First-principles data

Task: estimate the strained cells' stresses (r2SCAN+rVV10) result for Sr4TiN4 in P-1.
Answer: longitudinal elastic stiffness given to AMSET 128 GPa

Q: What does r2SCAN+rVV10, quasi-harmonic to first order give for Sc3SbTe2 in R-3m?
A: The mean linear thermal expansion coefficient at 300 K from r2SCAN is 11.7 ppm/K, the linear thermal expansivity α averaged from 300 K to 1000 K using the r2SCAN meta-GGA is 12.4 ppm/K, the Grüneisen γ (300 K, r²SCAN) is 1.54 and the thermal pressure coefficient αK_T at 300 K calculated with r²SCAN is 2.43 MPa/K.

Q: What does ensemble Monte Carlo (on r2SCAN's valleys corrected by HSE06) give for Cu3TaTeSe2S in Cm?
A: The v_drift (electrons, F = 100 kV/cm) is 0.30 10⁷ cm/s.

Task: estimate the DD-r2SCANH with spin-orbit coupling result for Ag3AsSe4 in Pmn2_1.
Answer: DD-r2SCANH minimum direct gap minus fundamental gap 0.00 eV

Q: What does r2SCAN give for Hf3ZrN in Cm?
A: The square root of the Fermi-surface average of v_F² is 2.39 10⁵ m/s, the ωp (E ∥ a) is 1.94 eV, the plasma energy along the b direction is 1.20 eV and the ωp,c is 1.03 eV.

Q: What does HSE06 give for La4Ge3 in I-43d (remark: without scattering by electrons)?
A: The κ_lat (a axis, 300 K, HSE06 BTE) is 2.03 W/(m·K), the HSE06 phonon thermal conductivity in the b direction at 300 K from Boltzmann transport theory is 2.03 W/(m·K), the κL,c (300 K, BTE, HSE06) is 2.03 W/(m·K), the orientation-averaged phonon thermal conductivity at 300 K excluding phonon-isotope scattering (BTE with the HSE06 hybrid functional) is 2.05 W/(m·K) and the κL along the highest-κL direction (BTE, HSE06, 300 K) is 2.03 W/(m·K).

Task: estimate the G0W0 with the Bethe-Salpeter equation (from r2SCAN) result for Ba2InTaO6 in Fm-3m.
Answer: calculated optical energy gap from BSE on top of G0W0 5.35 eV, lowest G₀W₀-BSE excitation energy at Q = 0 5.35 eV and calculated electron–hole binding energy counted in the optical gap E_opt 1.08 eV

Task: estimate the r2SCAN result for a (0 0 1)-oriented surface of Ba2La2O5 in Pbam.
Answer: surface energy σ 0.71 J m⁻²